First-principles data

hexagonal Cu$_3$Si [No. 194], (0001) surface plane, 8.1 Å thick layer; DFT (r2SCAN); density of states within about 0.2 eV of the Fermi energy: 0.261 states/eV per atom
cubic NbW$_2$Mo [No. 225], (110) surface plane, 4.5 Å thick layer; HSEsol+SOC; density of states within about 0.2 eV of the Fermi energy: 0.666 states/eV per atom